First-principles data

HSE06 hybrid DFT predicts that vanadium (V, which isn't a vacancy) on Ga's site in InGaZnO4 (space group P2/m) (Ga and Zn ordered in rows, charge 0, spin 1, about Cs symmetry, nucleus: Zn with 4 O at 1.98 to 2.00 Å, 3.18 Å from the atom with the most spin, mean of 2 alike) (remark: the isotropic part lacks core polarization) has a ⁶⁷Zn A-tensor principal value closest to zero of 3.88 MHz, an intermediate-magnitude principal value of the ⁶⁷Zn hyperfine tensor of 3.90 MHz and a ⁶⁷Zn A-tensor principal value (largest by magnitude) of 4.42 MHz.